Calculated properties

HSE06 run on orthorhombic Ag3AuTa12O32 [P222] finished: net magnetic moment μ = 0.0 μB per atom